First-principles data

r²SCAN+rVV10 gives the (001) surface plane of CsThPa₂O₃N₃ in C2/m, #12 a surface energy per unit area of 0.38 J m⁻².
r2SCAN gives the Y-Cu-Sn compound Y₃Cu₆Sn₅ in Immm, #71 an average volume per atom of 19.3 Å3/atom.
r2SCAN gives Li2LaMg12InS16 in P4/mmm an average volume per atom of 18.4 Å3/atom.
r2SCAN gives the titanium vanadium germanide TiVGe in P4/nmm, #129 (remark: the magnetic order is undecided) a largest atom-resolved magnetic moment of 0.46 μ_B, a net magnetization of 0.00 T, a magnitude of the spin polarisation P at the Fermi energy of 0.00 % and an energy of the lowest non-ferromagnetic order relative to the ferromagnetic state of -3 meV per magnetic atom.
r2SCAN predicts that the (011̄2) surface plane of GeSi₇ in R3̄m, #166 has a surface energy per unit area of 1.35 J m⁻².
HSE06+D3 gives the tin sulfide SnS in Pmn2₁, #31 a formation enthalpy of -0.46 eV atom⁻¹. In experiments on SnS (Pnma), the formation enthalpy is -100 kJ/mol (298 K).
r²SCAN+rVV10 predicts that Li₂MgSiTe₄ in I4̄, #82 has a calculated band gap of 2.08 eV.
r²SCAN+rVV10 gives the (331) surface plane of magnesium cadmium sulfide MgCd₃S₄ in P4̄3m, #215 a surface energy per unit area of 0.78 J m⁻².
r2SCAN predicts that the zirconium nickel antimonide Zr₅Ni₂Sb in I4/mcm, #140 has a magnetic moment of 0.00 μ_B/atom.
r2SCAN gives the gallium titanium nitride Ga₂Ti₄N₃ in R3̄m, #166 a shear modulus of 109 GPa and an elastic modulus (E) of 273 GPa.
HSE06+D3 predicts that the bismuth aluminum tungsten sulfide Bi₃Al₃W₂S₁₃ in P312, #149 has a magnetic moment of 0.00 μ_B/atom.
r2SCAN gives the (010) surface plane of La-Pb-Bi compound La₂PbBi in Cmcm, #63 a ΔE_ads of undissociated NH₃ at the r²SCAN level of -0.76 eV.
r2SCAN predicts that the vanadium rhodium boride V₁₅RhB₁₆ in Pmm2, #25 has a magnetic moment of 0.00 μ_B/atom.
r2SCAN predicts that Mo5N6 in P63/mcm has a magnetic moment of 0.00 μ_B/atom.
HSE06 gives 4H-SiC in P63mc a calculated minimum direct band gap of 4.37 eV. Measurements on SiC (cubic, F-43m) find a smallest direct gap of 6.0 eV (300 K).
r2SCAN predicts that DySbO₃ in Pnma, #62 has a theoretical density of 7.50 g/cm^3 and a decomposition energy (negative if stable) of 156 meV atom⁻¹.
r2SCAN gives CoRu2Si3 in P212121 a formation enthalpy of -0.57 eV atom⁻¹.
PBEsol gives the scandium niobium silicide ScNbSi in Pnma, #62 a K0 of 126 GPa.
r2SCAN gives the iron cobalt antimonide FeCoSb in F4̄3m, #216 an average volume per atom of 16.1 Å3/atom.
HSE06 predicts that the lead lanthanum zirconium oxide PbLa₂ZrO₇ in Imma, #74 has a calculated band gap of 3.38 eV.
the study of adsorption in HSE06 (starting from r²SCAN's structures) predicts that the (001) surface plane of bismuth copper sulfide BiCuS in P1, #1 (remark: on one of two sides that nearly tie) has a COOH adsorption energy (HSE06) of 0.38 eV and a HSE06 adsorption energy difference (COOH minus HCOO) of 1.050 eV.
HSEsol gives Sr₅O₄(O₂) in C2/m, #12 a magnetic moment of 0.00 μ_B/atom.
r2SCAN predicts that the scandium titanium tantalum carbide Sc₄TiTaC₅ in C2, #5 has a K0 of 157 GPa.
HSE06 predicts that Sr7ZnMn16F48 in P-31m has a theoretical density of 3.80 g/cm^3 and a decomposition energy (negative if stable) of 35 meV atom⁻¹.
HSE06 gives the lanthanum iridium oxide La₃IrO₆ in P2₁/c, #14 a calculated minimum direct band gap of 3.49 eV, a calculated SOC-corrected band gap of 3.15 eV, a theoretical density of 8.00 g/cm^3 and a decomposition energy (negative if stable) of 134 meV atom⁻¹.
r2SCAN predicts that the thorium cobalt silicide ThCoSi₃ in I4mm, #107 has a K0 of 139 GPa.
r2SCAN gives the potassium platinum oxide K₃PtO₄ in P4/mmm, #123 (remark: the crystal is unstable) an O₂ release energy of 0.09 eV per molecule.
r2SCAN predicts that SrCa3Ni13 in R3m (remark: the magnetic order is undecided) has a largest atom-resolved magnetic moment of 0.65 μ_B, a magnitude of the spin polarisation P at the Fermi energy of 58 % and an energy of the lowest non-ferromagnetic order relative to the ferromagnetic state of 2 meV per magnetic atom.
r2SCAN gives the (111) surface plane of K-Na compound K₂Na₁₃ in P4₂/mnm, #136 a surface energy per unit area of 0.20 J m⁻².
DD-r²SCANH with spin-orbit coupling predicts that ZnSiTeO₆ in P4₂nm, #102 has a calculated band gap of 4.39 eV.
r2SCAN gives TiHg2 in I4/mmm a theoretical density of 12.58 g/cm^3, a decomposition energy (negative if stable) of 44 meV atom⁻¹, a cohesion energy of 1.91 eV atom⁻¹ and a N(EF) of 0.54 per eV per atom.
HSE06 predicts that the beryllium aluminum oxide BeAl₂O₄ in Fd3̄m, #227 has a calculated minimum direct band gap of 8.70 eV, a theoretical density of 3.72 g/cm^3 and a decomposition energy (negative if stable) of 55 meV atom⁻¹. As measured, BeAl2O4 (chrysoberyl, Pnma) has a band gap of 9.0 eV (single crystal). As measured, BeAl2O4 (chrysoberyl, orthorhombic, Pnma) has a density of 3.6997 g/cm³ (X-ray).